Simulation summary

Crystal	Space group	Case	measured	Functional	Remark	Result
CaCrMnP2	I-4m2	+1.5% biaxial strain in the (100) plane	-	DFT (PBEsol)	-	lattice constant c 10.21 Å; density 4.630 g/cm³; mean distance to the nearest neighbour 2.419 Å; shortest distance from Ca to its first shell of neighbours 3.011 Å; longest distance from Ca to its first shell of neighbours 3.226 Å; strain normal to the (100) plane -1.092 %
ordered In₀.₅Al₀.₅P₀.₅Sb₀.₅	R3m	+2.4% axial strain in the [11̄00] direction	-	r2SCAN meta-GGA	-	lattice constant c 41.83 Å; density 4.404 g/cm³; mean distance to the nearest neighbour 2.543 Å; shortest distance from Sb to its first shell of neighbours 2.642 Å; longest distance from Sb to its first shell of neighbours 2.819 Å; mean transverse strain -0.591 %
Li₇TaO₆	R3	under biaxial strain of -2.25% in the (112̄0) plane	-	r2SCAN meta-GGA	-	lattice constant c 14.25 Å; density 4.334 g/cm³; mean distance to the nearest neighbour 1.892 Å; shortest distance from O to its first shell of neighbours 1.827 Å; longest distance from O to its first shell of neighbours 2.101 Å; strain normal to the (11-20) plane 1.956 %
SrMgAl4	P6/mmm	-1% uniaxial strain along [11-20]	-	r2SCAN meta-GGA	-	lattice constant c 7.307 Å; longest distance from Sr to its first shell of neighbours 3.653 Å
Sn2Ge2SSe3	Pm	+1% biaxial strain in the (001) plane	-	r2SCAN+rVV10	doubtful: two programs disagree under rVV10	lattice constant c 11.10 Å; strain normal to the (001) plane -0.582 %
chalcopyrite AgInS₂	-	+2% axial strain in the [100] direction	unstrained AgInS2 (chalcopyrite, I-42d): a = 5.82, c = 11.17 Å (298 K), density 4.97 g/cm³	HSE06 hybrid DFT	-	lattice constant c 11.25 Å; density 4.782 g/cm³; mean distance to the nearest neighbour 2.504 Å; shortest distance from S to its first shell of neighbours 2.477 Å; longest distance from S to its first shell of neighbours 2.590 Å; mean transverse strain -0.829 %
PtN₂O₂	R3̄m	pressurized to 1 GPa	-	HSE06+D3	doubtful: two programs disagree under rVV10	lattice constant c 23.73 Å
Cd2Zn3S2Se3	R3m	+1% biaxial strain in the (11-20) plane	-	HSE06 hybrid DFT	-	lattice constant c 50.78 Å; density 4.925 g/cm³; mean distance to the nearest neighbour 2.465 Å; shortest distance from Cd to its first shell of neighbours 2.532 Å; longest distance from Cd to its first shell of neighbours 2.657 Å; strain normal to the (11-20) plane -0.817 %
BaRh₂GaAs	I4mm	under biaxial strain of +1% in the (100) plane	-	r2SCAN meta-GGA	-	lattice constant c 12.22 Å; density 7.489 g/cm³; mean distance to the nearest neighbour 2.631 Å; shortest distance from Rh to its first shell of neighbours 2.416 Å; longest distance from Rh to its first shell of neighbours 2.466 Å; strain normal to the (100) plane -0.720 %
LaAuZn₂Ga	F222	-	-	DFT (PBEsol)	-	lattice constant c 10.41 Å; density 9.109 g/cm³; mean distance to the nearest neighbour 2.657 Å; mean distance from Ga to its 4 nearest neighbours 2.576 Å
ordered Ba₀.₂₅Sr₀.₇₅NiSi	I4mm	under biaxial strain of +2.25% in the (100) plane	-	r2SCAN meta-GGA	-	lattice constant c 18.55 Å; density 4.086 g/cm³; mean distance to the nearest neighbour 2.599 Å; shortest distance from Ni to its first shell of neighbours 2.277 Å; longest distance from Ni to its first shell of neighbours 2.290 Å; strain normal to the (100) plane -1.091 %
BaCdAg₂Zn	F222	-	-	r2SCAN meta-GGA	doubtful: two programs disagree under PBEsol	lattice constant c 11.62 Å
TlCdFBr2	P21/m	+1% biaxial strain in the (001) plane	-	r2SCAN+rVV10	doubtful	lattice constant c 8.708 Å
Sc₂RuPt	P4/mmm	under biaxial strain of +2% in the (100) plane	-	DFT (PBEsol)	-	lattice constant c 6.424 Å; density 9.479 g/cm³; mean distance to the nearest neighbour 2.784 Å; shortest distance from Sc to its first shell of neighbours 2.766 Å; longest distance from Sc to its first shell of neighbours 3.336 Å; strain normal to the (100) plane -1.312 %
HfSc₃Ta₄Ga₄	I4mm	-1.5% axial strain in the [100] direction	-	r2SCAN meta-GGA	-	lattice constant c 14.96 Å; density 9.598 g/cm³; mean distance to the nearest neighbour 2.771 Å; shortest distance from Sc to its first shell of neighbours 2.791 Å; longest distance from Sc to its first shell of neighbours 2.899 Å; mean transverse strain 0.232 %
rhombohedral perovskite KNbO₃	-	under biaxial strain of +1% in the (112̄0) plane	unstrained KNbO3 (rhombic, Amm2): density 4.64 g/cm³	r2SCAN meta-GGA	-	lattice constant c 7.055 Å; density 4.531 g/cm³; mean distance to the nearest neighbour 2.061 Å; shortest distance from O to its first shell of neighbours 1.878 Å; longest distance from O to its first shell of neighbours 2.196 Å; strain normal to the (11-20) plane -0.597 %